First-principles data

r2SCAN molecular dynamics predicts that one impact of a neutral 25 eV He atom on bare W(100) (incident along the normal, on a line that passes 1.36 Å from W at the top and 1.23 Å from W 1.5 Å below the top, slab at 0 K, depths below the host's highest atom, negative above it) (remark: the slab is thin for this impact; one trajectory, not a mean) has a depth of the impinging particle after 67.2 fs of simulation time of 14.38 Å.